r²SCAN predicts that Pd2AuZn (space group P4/mmm) has a lattice parameter a of 4.106 Å, a c of 3.615 Å, a volumetric mass density of 12.94 g/cm³, a mean NN distance of 2.735 Å and a mean nearest-neighbour (NN) distance of palladium for a coordination number of 12 of 2.792 Å.
r²SCAN predicts that Co substituting for Pt in A15 V3Pt (space group Pm-3n) (1 in 8) has a lattice parameter a of 4.764 Å, a mean dopant–neighbour distance over the 12 closest atoms of 2.606 Å and a ΔV_atom/V_atom of -1.206 %.
r²SCAN+rVV10 predicts that GeBi2Se4 (space group Cm) has a lattice parameter a of 7.055 Å, a lattice parameter b of 4.072 Å, a c of 13.53 Å, a volumetric mass density of 7.000 g/cm³, a mean NN distance of 2.818 Å and a mean nearest-neighbour (NN) distance of bismuth for a coordination number of 6 of 2.957 Å.
r²SCAN gives Ni7Au2 (space group P-31m) a lattice parameter a of 4.534 Å and a c of 6.222 Å.
r²SCAN predicts that a Sn dopant on an In site (Sn_{In}) in TaCo2In (space group Fm-3m) (Sn doping level: 25%) has a lattice parameter a of 6.133 Å, a mean dopant–neighbour distance over the 8 closest atoms of 2.641 Å and a ΔV_atom/V_atom of 0.247 %.
r²SCAN gives a Mg dopant on a Zn site (Mg_{Zn}) (site 1 of 2) in willemite (zinc orthosilicate) (1/12 substitution) a lattice parameter a of 13.94 Å, a c of 9.293 Å, a mean dopant–neighbour distance over the 4 closest atoms of 1.953 Å and a ΔV_atom/V_atom of 0.019 %.
r²SCAN predicts that an ultrathin sheet of OsO2Cl2 has a lattice parameter a of 3.694 Å and a distance between the outermost atomic planes of 4.641 Å.
GGA-PBEsol gives a Zr dopant on a Eu site (Zr_{Eu}) in EuCuOSe (space group P4/nmm) (1/8 substitution) a lattice parameter a of 3.897 Å, a c of 8.707 Å, a mean dopant–neighbour distance over the 4 closest atoms of 2.025 Å and a ΔV_atom/V_atom of -1.535 %.
GGA-PBEsol predicts that Sb4As2Se3 (space group C2/m) has a lattice parameter a of 13.64 Å, a lattice parameter b of 3.992 Å, a c of 10.19 Å, a volumetric mass density of 6.053 g/cm³, a mean NN distance of 2.764 Å and a cell angle beta (conventional cell) of 120.2 deg.
r²SCAN predicts that LaYIr2P2O2 (space group P4mm) has a lattice parameter a of 3.964 Å and a c of 8.386 Å.
r²SCAN predicts that a Zn dopant on an Al site (Zn_{Al}) (site 1 of 5) in InGa2Al5As8 (space group Cm) (1/10 substitution) has a lattice parameter a of 26.62 Å, a lattice parameter b of 4.032 Å, a c of 7.019 Å, a mean dopant–neighbour distance over the 4 closest atoms of 2.455 Å and a ΔV_atom/V_atom of -0.218 %.
r²SCAN predicts that a Pb dopant on a Sn site (Pb_{Sn}) in Ag2HgSnSe4 (space group Pmn21) (1/4 substitution) has a lattice parameter a of 8.502 Å, a lattice parameter b of 7.510 Å, a c of 7.112 Å, a mean dopant–neighbour distance over the 4 closest atoms of 2.675 Å and a ΔV_atom/V_atom of 0.710 %.
r²SCAN+D3(BJ) predicts that ZrTiSe4 (space group P2/m) has a lattice parameter a of 6.089 Å, a lattice parameter b of 3.669 Å, a c of 6.359 Å and a cell angle beta (conventional cell) of 90.05 deg.
GGA-PBEsol predicts that EuZn2Si2 (space group Fmmm) has a lattice parameter a of 5.860 Å, a lattice parameter b of 5.865 Å, a c of 10.17 Å, a volumetric mass density of 6.442 g/cm³, a mean NN distance of 2.562 Å and a mean nearest-neighbour (NN) distance of silicon for a coordination number of 5 of 2.456 Å.
r²SCAN gives SrRh2B2N (space group I4/mmm) a lattice parameter a of 3.850 Å and a c of 10.16 Å.
r²SCAN gives an In dopant on a Ti site (In_{Ti}) (site 1 of 2) in NbTi3O8 (space group C2/m) (1/12 substitution) a lattice parameter a of 9.351 Å, a lattice parameter b of 6.008 Å, a c of 4.668 Å, a mean dopant–neighbour distance over the 6 closest atoms of 2.133 Å and a ΔV_atom/V_atom of 1.309 %.